Calculated properties

* a single P adatom on bare ZrN(100): r2SCAN+rVV10 (remark: the program warned about an electronic state) distance to the closest N atom at the energetically most favorable site 1.78 Å, vertical distance above the outermost atom of the clean surface, at the minimum-energy site 1.54 Å, atoms-in-molecules (AIM) charge at the lowest-energy site -0.38 e, adatom local spin magnetic moment, magnitude, by Hirshfeld analysis at the energetically most favourable site 0.00 Bohr magnetons